Calculated properties

zinc-blende InP (space group F-43m), Nb on In's site, neutral, 2 unpaired electrons, 1e20 defects/cm³, 300 K, relaxation-time approximation; HSE06 (partly with r2SCAN force constants) + T-matrix and Boltzmann transport (remark: the same calculation in r2SCAN missed its lab check; leaves out scattering by the defect's spin or reorientation; from a small supercell, whose images affect the defect strongly); phonon frequency at 50% cumulative lattice thermal conductivity 1.4 THz; MFP at the 50% point of the phonon thermal conductivity accumulation function 580 nm
rutile stannic oxide, Au(Sn), +1 charge state, 1 × 10²⁰ defects per cm³, at 300 K within the relaxation time approximation, excluding scattering by free carriers; HSE06 (partly with r2SCAN force constants) + T-matrix and Boltzmann transport (remark: the same calculation in r2SCAN missed its lab check on dopants that give free carriers; the defect's scattering is probably a little low); phonon frequency at 50% cumulative lattice thermal conductivity 2.8 THz; MFP at the 50% point of the phonon thermal conductivity accumulation function 82 nm
MgO (space group Fm-3m), interstitial C, neutral, 2 unpaired electrons, 1e20 defects/cm³, 300 K, relaxation-time approximation; r2SCAN + T-matrix and Boltzmann transport (remark: this method missed its lab check; leaves out scattering by the defect's spin or reorientation); phonon frequency at 50% cumulative lattice thermal conductivity 5.6 THz; MFP at the 50% point of the phonon thermal conductivity accumulation function 33 nm
4H-carborundum, S(C), 4H phase, 1×10^20 cm^-3 neutral defects on hexagonal C sites, relaxation time approximation at 300 K; PBEsol (partly with r2SCAN force constants) + T-matrix and Boltzmann transport (remark: the same calculation in r2SCAN missed its lab check; from a small supercell, whose images affect the defect strongly); phonon frequency at 50% cumulative lattice thermal conductivity 3.2 THz; MFP at the 50% point of the phonon thermal conductivity accumulation function 1400 nm
IGZO (ZnInGaO4) (space group R3m), Co(In), BTE-RTA at 300 K, ordered configuration, neutral defect density 1 × 10^20 cm^-3; PBEsol (partly with r2SCAN force constants) + T-matrix and Boltzmann transport (remark: the same calculation in r2SCAN missed its lab check; the real, disordered material conducts heat much less well); phonon frequency at 50% cumulative lattice thermal conductivity 1.6 THz; MFP at the 50% point of the phonon thermal conductivity accumulation function 220 nm
cubic aluminium antimonide, Te(Sb), +1 charge state, 1 × 10²⁰ defects per cm³, at 300 K within the relaxation time approximation, excluding scattering by free carriers; HSE06 (partly with r2SCAN force constants) + T-matrix and Boltzmann transport (remark: the same calculation in r2SCAN missed its lab check on dopants that give free carriers; the defect's scattering is probably a little low); phonon frequency at 50% cumulative lattice thermal conductivity 1.8 THz; MFP at the 50% point of the phonon thermal conductivity accumulation function 290 nm
alpha-germanium, S(Ge), uncharged defects at 1E20/cm3, 300 K, relaxation-time approx.; HSE06 (partly with r2SCAN force constants) + T-matrix and Boltzmann transport (remark: the same calculation in r2SCAN missed its lab check; rough, as its electronic state depends on the k-points; the force constants are rough); phonon frequency at 50% cumulative lattice thermal conductivity 1.0 THz; MFP at the 50% point of the phonon thermal conductivity accumulation function 550 nm
zinc-blende boron monophosphide, Sb(P), uncharged defects at 1E20/cm3, 300 K, relaxation-time approx.; r2SCAN + T-matrix and Boltzmann transport (remark: this method missed its lab check); phonon frequency at 50% cumulative lattice thermal conductivity 6.1 THz; MFP at the 50% point of the phonon thermal conductivity accumulation function 90 nm
wurtzite GaN (space group P63mc), Al on Ga's site, neutral, 1e20 defects/cm³, 300 K, relaxation-time approximation; r2SCAN + T-matrix and Boltzmann transport (remark: this method missed its lab check); phonon frequency at 50% cumulative lattice thermal conductivity 2.5 THz; MFP at the 50% point of the phonon thermal conductivity accumulation function 700 nm
zinc-blende AlAs (space group F-43m), Ru on Al's site, charge +1, no free-carrier scattering, 1e20 defects/cm³, 300 K, relaxation-time approximation; HSE06 (partly with r2SCAN force constants) + T-matrix and Boltzmann transport (remark: the same calculation in r2SCAN missed its lab check on dopants that give free carriers; the defect's scattering is probably a little low); phonon frequency at 50% cumulative lattice thermal conductivity 1.8 THz; MFP at the 50% point of the phonon thermal conductivity accumulation function 260 nm
wurtzite beryllia (space group P6_3mc), F(O), +1 charge state, 1 × 10²⁰ defects per cm³, at 300 K within the relaxation time approximation, excluding scattering by free carriers; r2SCAN + T-matrix and Boltzmann transport (remark: this method missed its lab check on dopants that give free carriers; the defect's scattering is probably a little low); phonon frequency at 50% cumulative lattice thermal conductivity 9.4 THz; MFP at the 50% point of the phonon thermal conductivity accumulation function 61 nm
wurtzite AlN (space group P63mc), P on Al's site, charge -2, P relaxed off the site, no free-carrier scattering, 1e20 defects/cm³, 300 K, relaxation-time approximation; r2SCAN + T-matrix and Boltzmann transport (remark: this method missed its lab check on dopants that give free carriers; the defect's scattering is probably a little low); phonon frequency at 50% cumulative lattice thermal conductivity 4.5 THz; MFP at the 50% point of the phonon thermal conductivity accumulation function 84 nm
β-gallia (space group C2/m), Sb(Ga), octahedral Ga position, charge q = 0, defect density 1e20 cm⁻³, BTE-RTA at 300 K; r2SCAN + T-matrix and Boltzmann transport (remark: this method missed its lab check); phonon frequency at 50% cumulative lattice thermal conductivity 2.3 THz; MFP at the 50% point of the phonon thermal conductivity accumulation function 49 nm
beta-trisilicon tetranitride, Ge(Si), defect charge -2, off-center Ge resembling an interstitial next to a vacancy, scattering by free carriers excluded, 1e20 defects per cm³, at 300 K within the RTA; HSE06 (partly with r2SCAN force constants) + T-matrix and Boltzmann transport (remark: the same calculation in r2SCAN missed its lab check on dopants that give free carriers; the defect's scattering is probably a little low; may not be converged in the phonon mesh; this method makes the pure crystal's conductivity far too high); phonon frequency at 50% cumulative lattice thermal conductivity 2.7 THz; MFP at the 50% point of the phonon thermal conductivity accumulation function 450 nm
sapphire (aluminium oxide), W(Al), neutral defect with 3 unpaired electrons, concentration 1 × 10²⁰ cm⁻³, T = 300 K, RTA; r2SCAN + T-matrix and Boltzmann transport (remark: this method missed its lab check; leaves out scattering by the defect's spin or reorientation; may not be converged in the phonon mesh); phonon frequency at 50% cumulative lattice thermal conductivity 5.4 THz; MFP at the 50% point of the phonon thermal conductivity accumulation function 27 nm
cubic gallium(III) arsenide, Al(Ga), uncharged defects at 1E20/cm3, 300 K, relaxation-time approx.; HSE06 (partly with r2SCAN force constants) + T-matrix and Boltzmann transport (remark: the same calculation in r2SCAN missed its lab check); phonon frequency at 50% cumulative lattice thermal conductivity 1.7 THz; MFP at the 50% point of the phonon thermal conductivity accumulation function 250 nm
zinc-blende gallium(III) phosphide (space group F-43m), Al(Ga), uncharged defects at 1E20/cm3, 300 K, relaxation-time approx.; PBEsol (partly with r2SCAN force constants) + T-matrix and Boltzmann transport (remark: the same calculation in r2SCAN missed its lab check); phonon frequency at 50% cumulative lattice thermal conductivity 1.8 THz; MFP at the 50% point of the phonon thermal conductivity accumulation function 660 nm
wurtzite zinc(II) oxide (space group P6_3mc), F(O), +1 charge state, 1 × 10²⁰ defects per cm³, at 300 K within the relaxation time approximation, excluding scattering by free carriers; PBEsol (partly with r2SCAN force constants) + T-matrix and Boltzmann transport (remark: the same calculation in r2SCAN missed its lab check on dopants that give free carriers; the defect's scattering is probably a little low); phonon frequency at 50% cumulative lattice thermal conductivity 1.9 THz; MFP at the 50% point of the phonon thermal conductivity accumulation function 150 nm
C (space group Fd-3m), Zn on C's site, charge -2, no free-carrier scattering, 1e20 defects/cm³, 300 K, relaxation-time approximation; r2SCAN + T-matrix and Boltzmann transport (remark: this method missed its lab check on dopants that give free carriers); phonon frequency at 50% cumulative lattice thermal conductivity 5.9 THz; MFP at the 50% point of the phonon thermal conductivity accumulation function 380 nm
monoclinic ZrO2 (space group P21/c), Sb on Zr's site, charge +1, no free-carrier scattering, 1e20 defects/cm³, 300 K, relaxation-time approximation; HSE06 (partly with r2SCAN force constants) + T-matrix and Boltzmann transport (remark: the same calculation in r2SCAN missed its lab check on dopants that give free carriers; the defect's scattering is probably a little low; the host's anharmonic force constants fit less well than usual); phonon frequency at 50% cumulative lattice thermal conductivity 2.9 THz; MFP at the 50% point of the phonon thermal conductivity accumulation function 19 nm
c-indium sesquioxide, Ag(In), indium site of point symmetry C2, charge-neutral, defect density 1e20 cm⁻³, 300 K, single-mode relaxation-time approximation; PBEsol (partly with r2SCAN force constants) + T-matrix and Boltzmann transport (remark: the same calculation in r2SCAN missed its lab check; the change in the bonds probably reaches beyond the atoms calculated); phonon frequency at 50% cumulative lattice thermal conductivity 1.5 THz; MFP at the 50% point of the phonon thermal conductivity accumulation function 120 nm
zinc-blende Ge0.5Si0.5, B(Ge), ordered cell, defect charge -1, defect density 1e20 cm⁻³, relaxation time approximation at 300 K, scattering by free carriers not included; PBEsol (partly with r2SCAN force constants) + T-matrix and Boltzmann transport (remark: the same calculation in r2SCAN missed its lab check on dopants that give free carriers; the real, disordered material conducts heat much less well); phonon frequency at 50% cumulative lattice thermal conductivity 1.6 THz; MFP at the 50% point of the phonon thermal conductivity accumulation function 940 nm
boron nitride (BN) (space group F-43m), As(B), 1 × 10²⁰ cm⁻³ defects in the +1 charge state, 1 unpaired electron each, at 300 K in the relaxation time approximation, excluding scattering by free carriers; HSE06 (partly with r2SCAN force constants) + T-matrix and Boltzmann transport (remark: the same calculation in r2SCAN missed its lab check on dopants that give free carriers; the defect's scattering is probably a little low; leaves out scattering by the defect's spin or reorientation; from a small supercell, whose images affect the defect strongly); phonon frequency at 50% cumulative lattice thermal conductivity 9.6 THz; MFP at the 50% point of the phonon thermal conductivity accumulation function 110 nm
zinc-blende AlP (space group F-43m), Ga on Al's site, neutral, 1e20 defects/cm³, 300 K, relaxation-time approximation; PBEsol (partly with r2SCAN force constants) + T-matrix and Boltzmann transport (remark: the same calculation in r2SCAN missed its lab check); phonon frequency at 50% cumulative lattice thermal conductivity 2.2 THz; MFP at the 50% point of the phonon thermal conductivity accumulation function 230 nm